| Compound | Method | Result |
|---|---|---|
| cubic CdSe(110)/pyrochlore La2Zr2O7(110) junction | r2SCAN+rVV10 | interfacial work of separation 0.50 J/m²; shortest interatomic distance across the interface 2.19 Å; dipole-induced potential shift at the interface 0.90 eV |
| ScPd3/c-BN(001) contact | r²SCAN | interfacial energy per unit area (γ_int) 3.64 J/m² |